Computed values

the reaction NiCp(NO)* → Ni(NO)* + (Cp)* on Si-terminated NiSi2(111) precovered with 15.6 Si per nm² (1.15 nm² cell) was studied in r²SCAN+rVV10//rev-vdW-DF2 (remark: the same calculation in rev-vdW-DF2 missed its lab check on clean surfaces' barriers; the surface itself rearranges; only an estimate, as no saddle converged), where its activation barrier from the adsorbed reactant equals 1.20 eV and its energy of the transition state relative to the gas-phase reactant equals -0.37 eV.

the aqueous cleavage of the Si-O bond of Si(OH)3-OC2H5 (a cluster model of deposited SiO2) by OH⁻ (3 further explicit waters, etchant at 1 mol/L, associative path) was studied in ωB97M-V/SMD//B3LYP-D4 (remark: this method missed its lab check), where its Gibbs energy of the reactant complex relative to the separated reactants (25 °C) equals -9.2 kJ/mol, its Gibbs energy of the first transition state relative to the separated reactants (Si-O forms, 25 °C) equals 39.1 kJ/mol, its Gibbs energy of the intermediate relative to the separated reactants (adduct, 25 °C) equals 11.6 kJ/mol, its Gibbs energy of the second transition state relative to the separated reactants (Si-O breaks, 25 °C) equals 35.3 kJ/mol and its Gibbs energy of the product complex relative to the separated reactants (25 °C) equals -13.1 kJ/mol.

Si2H6/fluorinated β-Ga2O3(010) (F_t 2.9 nm⁻², F_br 8.7 nm⁻²) (coverage 0.73 per nm², reacted: split into SiH2F (with F from the surface, on O) and SiH4 (unbound), 1 Si-H and 1 Si-Si bonds opened and 1 Si-H bond formed) was studied in rev-vdW-DF2//r²SCAN+rVV10 (remark: not checked against measurements; the surface is metastable, as it has a lower form; other products may be lower), where its reactive adsorption energy from the gas (negative if exothermic) equals -1.43 eV.

Within HSE06, a V_N–H pair near the Al2O3/Al0.25Ga0.75N(0001) heterointerface (1.5 Å from the Al2O3/Ga-face Al0.25Ga0.75N(0001) interface (interface 1), on the Al0.25Ga0.75N side) (remark: one site in one model; the defect moves or rebonds away from this site; includes a wider rearrangement of the stack; not checked against measurements) is found to have a binding energy (positive if bound) relative to a free H atom (Fermi level at the CBM of Al0.25Ga0.75N) of 2.20 eV.

The Vac_O–Vac_Si complex in ZrSiO4 (I41/amd, #141) (charge -1, spin 1/2, about C1 symmetry, nucleus: Si with 4 O at 1.62 to 1.63 Å, 5.49 Å from the atom with the most spin) was studied in DD-PBE0 on HSE06 geometries (remark: this charge is never the stable one), where its net spin on the atom (in its Voronoi cell) equals 0.000 electrons.

Within DD-r²SCAN, Mo_i in GaAs (spin state with total moment 1 μB for defect charge +1 and 0 μB for defect charge 0) (remark: such values missed their lab check) is found to have a vertical emission energy if radiative (electron capture at charge +1) of 0.34 eV, a vertical photoionization energy (electron release from charge 0) of 0.67 eV, a vertical emission energy if radiative (hole capture at charge 0) of 0.68 eV and a vertical photoionization energy (hole release from charge +1) of 1.01 eV.

Mn_i in zinc-blende AlP (F-43m, #216) (each chemical potential set to the energy per atom of the pure element) was studied in HSE06 (remark: a lower state may be missing; a hybrid suits this metal reservoir poorly; not checked against measurements), where its formation energy with Fermi level in mid gap equals 0.68 eV, its most stable charge with Fermi level in mid gap equals 2 e, its formation energy with Fermi level at valence band top (charge +2) equals -1.60 eV, its formation energy with Fermi level at valence band top (charge +1) equals -0.09 eV and its formation energy with Fermi level at valence band top (charge 0) equals 2.03 eV.

The reaction Si(hfac)3* + Hhfac(g) → Si(hfac)4* + H* (on O) at a top Si atom (originally bonded to 4 O) on amorphous SiO2 with a free OH coverage of 1.4 per nm² (1.45 nm² surface cell) was studied in RPBE//r²SCAN+rVV10 (remark: not checked against measurements; a state is an ion pair, not a neutral adsorbed molecule; a state may be metastable; another Si also takes a fifth neighbour, which the equation doesn't show; crowded by its periodic images; one patch of a glass that a learned potential made; the site is in a strained three-membered ring; the surface is metastable, as it has a lower form), where its reaction energy of the ligand's uptake equals 1.41 eV.

the reaction CH2CHCHC* → CHCHCHC* + H* on Al/Ru-terminated RuAl(110) was studied in RPBE//rev-vdW-DF2 (remark: not checked against measurements), where its reaction energy (each species adsorbed separately) equals -0.29 eV.

CH2CH2OH adsorbed on Mo(110) precovered with 4.5 N(CH3)2 per nm² (1.12 nm² cell) was studied in optB88-vdW//rev-vdW-DF2 (remark: the same calculation in rev-vdW-DF2 missed its lab check on clean surfaces; the layer rearranges into a higher form than its reference, and a lower one may exist), where its formation energy (against CH4(g), H2O(g) and H2(g)) equals 1.84 eV and its change in adsorption energy from the clean surface (positive if weaker) equals 0.95 eV.

Within r²SCAN+rVV10//rev-vdW-DF2, the reaction Al(CH3CH(CH2)CH3)3Cl* + Cu* → Al(CH3CH(CH2)CH3)2Cl* + Cu(CH3CH(CH2)CH3)* on Al/Cu-terminated η2-CuAl(001) (axes b < c < a) (remark: the same calculation in rev-vdW-DF2 missed its lab check; only an estimate, as no saddle converged) is found to have an activation barrier from the separately adsorbed reactants of 0.57 eV.

An In atom (with a share of the trapped electrons; neighbours O at 2.09, 2.13 and 2.19 Å; nearest metal Zn at 2.59 Å; 1.83 Å from the defect) at an O vacancy (charge 0; the missing O was bonded to 2 In, 1 Ga and 1 Zn; nearest metals In at 1.8 Å, Zn at 1.9 Å, In at 2.3 Å, Zn at 3.2 Å and Ga at 3.2 Å) in amorphous In-Ga-Zn-O (In:Ga:Zn = 1:3:2) was studied in r²SCAN ΔSCF (remark: not checked against measurements; a learned potential made the glass; includes a lasting rearrangement of the glass), where its core-level In 3d binding-energy shift (relative to its element's mean in the defect-free film) equals -0.60 eV.